Calculated properties

one Cu atom on free-standing monolayer GaSe with one Se vacancy in the upper face by RPBE on r²SCAN+rVV10 geometries (remark: not checked against measurements; leaving the opening costs more) → Eb for penetration through the sheet, from the most stable site 1.22 eV